cation-terminated In0.5Ga0.5As(001)/Al2O3 heterostructure, O atom (bonded to 3 Al at 1.75 to 1.86 Å; 1.6 Å from the defect's centre; 2.2 Å into the amorphous Al2O3 from the interface) at an O vacancy (charge 0; 1.7 Å into the amorphous Al2O3 from the interface) in a stack by PBEsol ΔSCF on HSE06 geometries (remark: atoms' shifts narrowly missed their lab check; one small model of the interface; the alloy is an ordered stand-in; includes a wider rearrangement of the stack; its carriers may lie in a trap of the stack's own) => ΔBE (O 1s, same atom, with defect minus without) 2.32 eV, initial-state component of the O 1s CLS vs. the same atom in the defect-free cell 1.98 eV, final-state contribution to the O 1s core-level shift relative to the same atom without the defect 0.34 eV
SiO2/Si0.75Ge0.25(110) strained to Si, O atom (bonded to 1 B at 1.36 Å and 1 Si at 1.63 Å with an angle of 141°; bonded to the added B; 1.7 Å into the amorphous SiO2 from the interface) at a Si dangling bond (backed by two O and one Si) with B in place of the Si (charge 0; 1.1 Å into the amorphous SiO2 from the interface) in a stack by HSE06 ΔSCF (remark: atoms' shifts narrowly missed their lab check; one small model of the interface) => ΔBE (O 1s, same atom, with defect minus without) 0.36 eV
monoclinic HfO2 (P21/c), Sr on Hf's site next to interstitial H, charge -1, atom: O with 1 H at 0.97 Å, 2 Hf at 2.10 to 2.20 Å, 1 Sr at 2.35 Å and 1 O at 2.54 Å, 1.0 Å from the defect by r2SCAN ΔSCF (remark: such values missed their lab check) => ΔEB(O 1s) relative to the same site in the perfect lattice 1.70 eV, O 1s XPS chemical shift vs. the mean of all oxygen sites in the defect-free crystal 1.45 eV, initial-state O 1s binding-energy shift with respect to the corresponding site in the pristine crystal 0.90 eV, final-state contribution to the O 1s core-level shift relative to the same site in the perfect crystal 0.80 eV
a-InGaO (In:Ga = 1:5), O atom (neighbours Ga at 1.85 Å (which has 4 O), Ga at 1.89 Å (4 O), In at 2.13 Å (5 O); 2.38 Å from the defect) at an O vacancy (charge +2; the missing O was bonded to 1 In and 2 Ga; nearest metals Ga at 1.9 Å, In at 2.2 Å, Ga at 2.3 Å, Ga at 3.2 Å and Ga at 3.3 Å) by HSE06 ΔSCF on r2SCAN geometries (remark: not checked against measurements; a learned potential made the glass; without the cell's charged background, about 0.2 eV higher per unit of positive charge) => O 1s XPS binding energy shift vs. the mean over O atoms in the defect-free film 0.54 eV
hexagonal La2O3 (P-3m1), Al on La's site next to Si on La's site, charge -1, atom: O with 1 Si at 1.72 Å and 3 La at 2.54 to 2.80 Å, 1.7 Å from the defect by PBEsol ΔSCF on r2SCAN geometries (remark: such values missed their lab check) => ΔEB(O 1s) relative to the same site in the perfect lattice 0.53 eV, O 1s XPS chemical shift vs. the mean of all oxygen sites in the defect-free crystal 0.66 eV
amorphous HfO2 on amorphous InGa3Zn2O8, O atom (bonded to 1 H at 1.00 Å, 1 Ga at 1.87 Å and 1 In at 2.13 Å; bonded to the added H; 2.5 Å into the amorphous InGa3Zn2O8 from the interface) at a Ga vacancy with added H (charge -2; 3.0 Å into the amorphous InGa3Zn2O8 from the interface) in a stack by HSE06 ΔSCF (remark: atoms' shifts narrowly missed their lab check; one small model of the interface; includes a wider rearrangement of the stack; an unsure alignment) => ΔBE (O 1s, same atom, with defect minus without) 1.26 eV
a-HfO2/a-Al2O3 stack, O atom (bonded to 1 Al at 1.71 Å and 1 Hf at 1.95 Å with an angle of 152°; 3.2 Å from the defect's centre; 0.4 Å into the amorphous HfO2 from the interface) at an O vacancy with added F (charge +1; 0.1 Å into the amorphous Al2O3 from the interface) in a stack by PBEsol ΔSCF on HSE06 geometries (remark: atoms' shifts narrowly missed their lab check; one small model of the interface; includes a wider rearrangement of the stack; atoms move off their sites) => oxygen 1s binding energy minus its average over the interior of the amorphous HfO2 lacking the defect -0.53 eV, initial-state component of the O 1s binding-energy shift, referenced to the average peak position inside the pristine a-HfO2 -0.93 eV, ΔBE(O 1s), final-state component, w.r.t. avg. BE inside defect-free a-HfO2 0.40 eV
Mo(110)/a-SiO2/Mo(110) MIM structure with 1.8 added oxygen atoms per nm², O atom (bonded to 1 Si at 1.61 Å and 1 Ti at 1.89 Å with an angle of 99°; bonded to the added Ti; 3.3 Å into the amorphous SiO2 from the electrode's outer plane) at Ti on Si's site (2.5 Å into the amorphous SiO2 from the electrode's outer plane) in a stack by r2SCAN ΔSCF (remark: atoms' shifts narrowly missed their lab check; one small model of the interface; the stack has a lower, rebuilt form; includes a wider rearrangement of the stack; a final state screened by an electron from the metal, up to 1 eV under the poorly screened one; the shift's zero is unsure by a few tenths of an eV) => O 1s binding energy minus its average over sites 3 to 5.5 Å from the metal in amorphous SiO2 without the defect -1.91 eV
ZrHfO4 (Pc, no. 7), Ga_Hf–La_Hf, polar orthorhombic phase, Hf and Zr in alternate (001) planes, charge -2, atom: O with 1 Ga at 1.91 Å, 1 Zr at 2.04 Å and 1 La at 2.30 Å, 1.9 Å from the defect by r2SCAN ΔSCF (remark: such values missed their lab check) => ΔEB(O 1s) relative to the same site in the perfect lattice -0.51 eV, O 1s XPS chemical shift vs. the mean of all oxygen sites in the defect-free crystal -0.73 eV, initial-state O 1s binding-energy shift with respect to the corresponding site in the pristine crystal -0.41 eV, final-state contribution to the O 1s core-level shift relative to the same site in the perfect crystal -0.10 eV
a-GaZnO (Ga:Zn = 5:1), O atom (of those within 4 Å) whose 1s level changes most at an O vacancy (charge 0) by LAK ΔSCF on r2SCAN geometries (remark: not checked against measurements; a learned potential made the glass; some sites include a lasting rearrangement of the glass) => average O 1s binding energy shift of 32 sites with respect to the O average in the defect-free film -0.40 eV, lowest O 1s core-level shift among 32 sites, relative to the mean O 1s binding energy of the defect-free film -1.39 eV, O 1s chemical shift with respect to the average O 1s binding energy in the defect-free film, highest of 32 sites 0.46 eV, 1σ scatter in ΔEB(O 1s) over 32 sites 0.53 eV, average O 1s chemical shift for oxygen bonded to 2 Ga (3 sites, relative to the mean oxygen binding energy in the defect-free film) -0.97 eV, relative O 1s binding energy (O mean in the defect-free film set to zero), mean across the 14 sites with 2 Ga + 1 Zn coordination -0.30 eV
amorphous oxide with a metal composition of In:Ga:Zn = 1:3:6, O atom (neighbours Ga at 1.90 Å (which has 4 O), Zn at 2.02 Å (4 O), In at 2.10 Å (5 O), Zn at 2.41 Å (5 O); 2.47 Å from the defect) at an O vacancy (charge 0; the missing O was bonded to 1 In, 1 Ga and 2 Zn; nearest metals Zn at 1.6 Å, Zn at 1.7 Å, In at 2.2 Å, Ga at 2.4 Å and Zn at 2.8 Å) by LAK ΔSCF on r2SCAN geometries (remark: not checked against measurements; a learned potential made the glass) => O 1s XPS binding energy shift vs. the mean over O atoms in the defect-free film -0.15 eV
HfO2/SiO2/Si(001) stack with La doping in the dielectric, O atom (bonded to 1 P at 1.65 Å and 1 Si at 1.66 Å with an angle of 147°; bonded to the added P; at the Si/SiO2 interface at the channel's lower face) at a Si dangling bond (backed by two Si and one O) with P in place of the Si (charge 0; 0.3 Å into the Si from the Si/SiO2 interface at the channel's lower face) in a stack by r2SCAN ΔSCF on HSE06 geometries (remark: atoms' shifts narrowly missed their lab check; one small model of the interface) => O 1s XPS chemical shift from the mean line inside the amorphous SiO2 on the top face of the channel in the defect-free stack -1.08 eV